compound; symmetry; system; experimental value; functional; result
hcp Pd; -; (101̄0) face, 9.4-Å-thick slab; Pd (Fm-3m): work function = 5 eV (photoelectric); GGA-PBEsol; work function Φ 5.30 eV
ZrMoS₄; P6̄m2; -; -; GGA-PBE; DOS near EF (about ±0.4 eV) 0.188 states/eV per atom